DFT results

Task: estimate the rVV10 result for CH4N2Te (P21212) (at 0.5 GPa) (remark: doubtful).
Answer: electron effective mass m* 1.25 m0

Task: estimate the r2SCAN result for NaClF (I4/mmm) ((110) biaxial strain, ε = +1.6%).
Answer: electron effective mass m* 1.14 m0

Task: estimate the PBEsol result for Sr₂Ba₂Mg₂P₂BiSb (Cm).
Answer: electron effective mass m* 0.17 m0

Q: What does PBEsol give for SnMg₄S₂Se₃ (R3̄m)?
A: The electron effective mass m* is 0.31 m0.

Q: What does PBEsol give for a two-dimensional (2D) nanosheet of ordered SnSe₀.₅Te₀.₅ (in-plane εxx = εyy = +2%)?
A: The electron effective mass m* is 0.11 m0.

Q: What does PBEsol give for Na2TlAsO4 (I-42m)?
A: The electron effective mass m* is 0.70 m0.

Task: estimate the HSE12s result for a two-dimensional (2D) nanosheet of ordered MoSSe₀.₅Te₀.₅ (in-plane εxx = εyy = +0.8%).
Answer: electron effective mass m* 0.45 m0

Task: estimate the PBEsol result for CdAg₂SiS₃Te (Cm) ((001) biaxial strain, ε = +1.6%).
Answer: electron effective mass m* 0.14 m0

Task: estimate the PBEsol result for V₄Co₅Bi₅ intermetallic (I4̄) (same cell size and shape as V₄Co₅Sb₅).
Answer: electron effective mass m* 1.06 m0

Task: estimate the r2SCAN result for ordered Zr₀.₅Ti₀.₅NiSi (P4̄m2) (remark: doubtful).
Answer: electron effective mass m* 0.77 m0

Q: What does PBEsol give for ordered RbTa₀.₅Nb₀.₅O₃ (Imm2) (same cell size and shape as K₂TaNbO₆)?
A: The electron effective mass m* is 0.41 m0.

Q: What does r2SCAN give for Sn₂BiScSr₂O₉ (Cmmm)?
A: The electron effective mass m* is 0.57 m0.